HSE06 predicts that Ag2Ni2SbSn in P4mm (in the unit cell of Ag2Au2SnSb) has a calculated electronic band gap of 0.00 eV.
r²SCAN predicts that AlHfTa in Ima2 has a calculated electronic band gap of 0.00 eV.